DFT results

| Compound | Space group | Case | Theory | Remark | Formation energy [eV] |
|---|---|---|---|---|---|
| SrCa2Au | P4/mmm, no. 123 | V_Ca⁰, 32-atom supercell, referenced to the pure elements | OFR2 | doubtful: it includes the strain energy of another functional's geometry | 1.39 |
| Li2BaMnV2O8 | P-3, no. 147 | Vac_O⁰ (5-fold site), 42-atom supercell, referenced to the pure elements | r2SCAN+rVV10 | doubtful: it includes the strain energy of another functional's geometry | 5.64 |
| BaLa2S4 | Cmcm | neutral F interstitial, 28-atom cell, from the pure elements | N12 | doubtful: it includes the strain energy of another functional's geometry | -2.21 |
| In6NPAs4 | Pm | neutral In vacancy (site 1 of 6), 24-atom cell, from the pure elements | HSE06 | doubtful: it includes the strain energy of another functional's geometry | 3.80 |
| ordered Sn0.1Ge0.1Si0.8 | P1, no. 1 | Si_i⁰, 30-atom supercell, referenced to the pure elements | TM | doubtful: it includes the strain energy of another functional's geometry | 2.94 |
| Ba3Sc2WO9 | P-3m1, no. 164 | Sc_i⁰, 30-atom supercell, referenced to the pure elements | optB88-vdW | doubtful: it includes the strain energy of another functional's geometry | 3.33 |
| RbTlBr3 | R-3, no. 148 | V_Tl⁰ (site 1 of 2), 40-atom supercell, referenced to the pure elements | rSCAN | doubtful: it includes the strain energy of another functional's geometry | 2.16 |
| TiMo6Al | C2/m, no. 12 | C_i⁰, 24-atom supercell, referenced to the pure elements | AM05 | doubtful: it includes the strain energy of another functional's geometry | 0.25 |
| HgP2 | P-3m1, no. 164 | P_Hg⁰, 27-atom cell, P-rich growth conditions | rVV10 | - | 1.50 |
| TiMoNi2Al4 | Pmm2, no. 25 | Ni_Al⁰ (next to 6 Al, 4 Mo and 2 Ni), 32-atom supercell, referenced to the pure elements | r2SCAN | - | 0.50 |
| TiMo2Si2C5 | R3m, no. 160 | V_Si⁰ (site 1 of 2), 40-atom supercell, referenced to the pure elements | r2SCAN | - | 5.90 |
| Bi2S3 | P-1 | neutral S vacancy (6-fold site), 30-atom cell, Bi-rich | r2SCAN | - | 1.47 |
| CaIrNi | C2/m, no. 12 | V_Ir⁰, 36-atom supercell, referenced to the pure elements | vdW-DF-cx | doubtful: it includes the strain energy of another functional's geometry | 2.29 |
| Sc4ZrAg3 | P4/mmm, no. 123 | V_Ag⁰ (14-fold site), 32-atom supercell, referenced to the pure elements | r2SCAN+SOC | doubtful: it includes the strain energy of another functional's geometry | 1.45 |
| Ga6As5Sb | Pmm2, no. 25 | Ga_i⁰, 24-atom supercell, referenced to the pure elements | PET-OMat-S (machine-learned potential) | - | 1.95 |
| La2ZnPtO6 | R-3, no. 148 | V_La⁰, 30-atom supercell, referenced to the pure elements | r2SCAN | - | 11.68 |